Formula, Space group, System, Functional, Remark, Result
SiI3N(CH3)2/C54-TiSi2(111) (Si-terminated), -, -, optB88-vdW//rev-vdW-DF2, the same calculation in rev-vdW-DF2 missed its lab check on binding energies, adsorption free energy in the harmonic approximation at 200 °C and 10 Pa 0.46 eV; adsorption free energy in the harmonic approximation at 300 °C and 10 Pa 0.75 eV; adsorption free energy in the harmonic approximation at 400 °C and 10 Pa 1.05 eV
O vacancy with added N near the amorphous HfO2/amorphous In2O3 interface, -, "depth in a-In2O3 = 2.4 Å, relative to interface 1", HSE06, one site in one model; this method missed its lab check, "14N isotropic hyperfine interaction at the main spin-bearing atom, charge state +4 47.3 MHz"
organosilica glass (SiCOH) with equimolar CH3 and Si (model composition Si22C22O33H66), -, "reaction Si-CH3 + HF → Si-F + CH4 of one molecule with one Si-CH3 bond, site selected as typical, Si–C distance 1.84 Å, first shell of 3 O and 1 C for the attacked Si, 3 H and 1 Si for the leaving C, Si–C–neighbor angles 109°, 111°, 113°", PBE0-D3(BJ) on r2SCAN+rVV10 geometries, the same calculation in r2SCAN+rVV10 missed its lab check on reaction energies; the glass is a bond-switching model, "reaction energy E_rxn (w.r.t. the isolated molecule and bare glass, by-product outgassed, negative if downhill) -1.44 eV"
"dissociative attachment of a free electron to MoO2 (gas phase, products MoO⁻ and O)", -, -, B2GP-PLYP-D3(BJ)//ωB97X-D3(BJ), not checked against measurements; a ground state's spin is unsure, thermodynamic threshold energy at 0 K 5.59 eV
reaction Ti(N(CH3)2)(Cp)* → Ti(N(CH3)2)* + (Cp)* on Si-terminated TiSi(210) (axes b < c < a), -, -, harmonic transition-state theory on optB88-vdW//rev-vdW-DF2, the same calculation in rev-vdW-DF2 missed its lab check on barriers, "log10 k_f(200 °C) in s⁻¹ -8.6; log10 k_f(300 °C) in s⁻¹ -4.7; log10 k_f(400 °C) in s⁻¹ -2.0; log10 k_b (s⁻¹ per site, unit coverages) at 300 °C 6.5"
CuAl2 (copper dialuminide), No. 140, point defect Mg_{Cu}, r²SCAN, not checked against measurements, "relative formation energy of Mg (most stable site = 0) under extreme Cu-rich conditions, at which a native defect forms at no energy cost 2.10 eV; relative formation energy of Mg (most stable site = 0) under extreme Al-rich conditions, at which a native defect forms at no energy cost 0.77 eV; formation energy relative to the most stable Mg site, at the midpoint of the chemical potential range 1.44 eV"
gaseous RuO2F2, -, name: difluorodioxoruthenium, r2SCAN-D4//ωB97X-D3(BJ), -, triplet energy relative to the singlet (without ZPE) 0.05 eV
gas-phase reaction AlMeCl2 + HF → AlFCl2 + CH4, -, -, PBE0-D3(BJ), -, imaginary frequency of the transition state (absolute value) 658 cm^-1; F-H distance of the breaking bond at the TS 1.067 Å; Al-C distance of the breaking bond at the TS 2.035 Å; TS C-H bond distance (bond being made) 1.579 Å; TS Al-F bond distance (bond being made) 1.888 Å
bare TiN(100), -, "reaction C6H6N* + H2O → aniline + OH* at a full inhibitor layer of aniline (bound by aniline → C6H6N* + ½ H2; 4.5 per nm²), 1.78 nm² cell", rev-vdW-DF2//r2SCAN+rVV10, r2SCAN+rVV10 missed its lab check on layers' densities and losses, "ΔE‡ (from the adsorbed state) 0.14 eV; apparent activation energy relative to the separated reactants -0.99 eV; reaction energy with the products still adsorbed, referenced to the separated reactants -1.23 eV; overall reaction energy, separated reactants to separated products 0.34 eV; E(separated products) − E(separated reactants), with the surface annealed 0.10 eV; byproduct desorption energy, E_des 1.57 eV"
β-Si3N4(0001) with 6.0 Cl and 6.0 NH per nm², -, "etch step (*N)2(*NH)SiCl + HCl(g) → (*N)2SiCl2···*NH2 (HCl adding across the Si-N back bond (to *NH)), 1.50 nm² cell", r2SCAN+rVV10, one edge is a state of the slab's back, "E_HOMO (slab, before reaction, vs. vacuum) -6.42 eV; slab LUMO energy vs. vacuum before the reaction step -1.85 eV"
silicon dangling bond with three carbon back bonds near the interface between SiO2 and the polar surfaces of 4H-SiC, -, "0.8 Å into the 4H-SiC from interface 1, the Si face, (0001), of 4H-SiC against SiO2, total charge 0, reaction: Si• + HF → Si-F + H", r2SCAN+rVV10, "one path at one site in one model; the released atom ends up bonded, not free; not checked against measurements", "E_IS − E(DB⁰) − E(HF, gas) -0.59 eV; energy of the final state with respect to the neutral dangling bond plus free HF -2.37 eV; reaction energy ΔE_r with non-interacting reactants and non-interacting products -0.16 eV"
"tetragonal (P42/nmc) Hf0.5Zr0.5O2 co-doped with Al on 6.25% and Sc on 6.25% of the cation sites, with compensating vacancies on 3.12% of the O sites", -, "zero stress, one Hf14Zr14Al2Sc2O62 special quasirandom structure (SQS)", r2SCAN+rVV10, "the tetragonal cell is distorted, and is tetragonal only on average", effective coordination number of Sc 6.0; average bond length of Sc 2.148 Å; effective coordination number of O 3.2; average bond length of O 2.109 Å
"CH2NH(a) → CH2(a) + NH(a) at the Si-terminated WSi2(112) surface, tetragonal polymorph", -, -, rev-vdW-DF2, -, "length of the breaking C-N bond in the transition state 2.36 Å; magnitude of the TS imaginary frequency with the slab atoms held fixed 240 cm^-1; Bader charge on the adsorbate in the transition state (net) -1.97 e; ZPE correction to E_a,fwd -0.12 eV"
Mo(110) with one threefold-site O atom per two top-layer Mo atoms (2×1 periodicity), -, "Cl atom (in BCl2; bonded to B, and to Mo of the surface) of reacted BCl3 (split into BCl2 (on Mo and O) and Cl (on Mo)), surface coverage 0.89 nm⁻²", r2SCAN ΔSCF on r2SCAN+rVV10 geometries, not checked against measurements; other products may be lower, "Cl 2p3/2 core-level shift (CLS) from Cl bound to B in gas-phase BCl3 after conversion to the vacuum scale by adding the adsorbate-free surface's work function -1.55 eV; initial-state part of BE(Cl 2p3/2) + Φ(adsorbate-free surface) − BE(2p3/2 of B-bonded Cl in BCl3 gas) 1.06 eV; final-state contribution to the Cl 2p3/2 core-level shift relative to Cl bonded to B in gas-phase BCl3, with the work function of the adsorbate-free surface added -2.61 eV"
gas-phase dissociative electron attachment e⁻ + Al(SiMe3)Cl → AlCl + SiMe3⁻, -, -, B2GP-PLYP-D3(BJ)//ωB97X-D3(BJ), not checked against measurements, thermodynamic threshold energy at 0 K 0.33 eV
Al (aluminum), No. 225, "under (001)[110] shear, all other stress components relaxed", r²SCAN, past the first instability in r2SCAN, stiffness of the softest long-wavelength acoustic mode at a shear strain of 21% 0.8 GPa